When H2Al2TeSeO10 in C2, monoclinic is calculated with GGA-PBEsol (remark: doubtful: the cell and its end members may not have kept one structure), the energy of mixing from HAlTeO5 and HAlSeO5 in the C2/c structure is 5.912 meV/atom.